DFT results

Zn3SnSe4 in I-42m / PBEsol / calculated E$_{gap}$ 0.5 eV
monoclinic Ti$_2$ZrMoSe$_7$Te in Pm, no. 6 / r2SCAN+rVV10 / density of states within about 0.4 eV of the Fermi energy 0.457 states/eV per atom
cubic Ta$_7$Ir in Pm$\bar{3}$, no. 200, O$_{\mathrm{i}}$ (q = 0), 32-atom cell, Ir-rich growth conditions / PBEsol / ΔE$_f$ -2.2 eV
tetragonal SrCo$_2$Sb$_2$ (101) in I4/mmm, no. 139, 12.0 Å thick film / HSE06 (remark: doubtful: it includes the strain energy of another functional's geometry) / surface formation energy 0.2 J/m^2
ScI3, sheet / PBEsol / conduction band minimum below the vacuum level 4.1 eV
tetragonal TiPtAl$_5$ in P4/mmm, no. 123 / PBEsol+DMFT / calculated E$_{gap}$ 0.0 eV
tetragonal Pt$_5$AgSi in P4/mmm, no. 123, Vac$_{\mathrm{Pt}}$ (q = 0) (11-fold site), 28-atom supercell, referenced to the pure elements / r2SCAN / ΔE$_f$ 1.4 eV
tetragonal LuAlH$_4$F$_2$ in I4/mmm, no. 139 / PBEsol (remark: doubtful) / reciprocal of the direction-averaged inverse hole effective mass 0.653 mₑ